revPBE predicts that a bismuth-on-germanium substitution in SnGeSi₂O₈ (space group Cmmm, no. 65) (1 out of 4) (remark: doubtful: it includes the strain energy of another functional's geometry) has an energy of substitution of 4.1 eV.
r2SCAN+rVV10 gives an arsenic-on-tellurium substitution (site 2 of 2) in W₂SSeTe₂ (space group P3m1, no. 156) (1 out of 8) an energy of substitution of 0.5 eV.
MACE-MPA-0 (machine-learned potential) gives C substituting for N (site 2 of 4) in GaAl3N4 (space group Pm) (1 in 16) an energy of substitution of 3.3 eV.
GGA-PBEsol gives Pt substituting for Ru in Heusler TiRu2Al (space group Fm-3m) (1 in 16) an energy of substitution of -1.5 eV.
GGA-PBE predicts that P substituting for O in TiO2 (space group P3121) (1 in 18) has an energy of substitution of 5.8 eV.
r²SCAN predicts that a germanium-on-aluminum substitution in InAl₃As₄ (space group P-43m, no. 215) (1 out of 12) (remark: doubtful: it includes the strain energy of another functional's geometry) has an energy of substitution of 2.2 eV.
MACE-MPA-0 (machine-learned potential) predicts that a silicon-on-arsenic substitution in V₃As₂Se₃ (space group P-62m, no. 189) (1 out of 6) (remark: not the ground state; doubtful: it relaxed to a cell whose proportions differ from the given one's by over 8%) has an energy of substitution of 0.0 eV.
GGA-PBE gives a gallium-on-silicon substitution (site 2 of 2) in GeSi₃O₈ (space group P2/m, no. 10) (1 out of 12) an energy of substitution of 4.0 eV.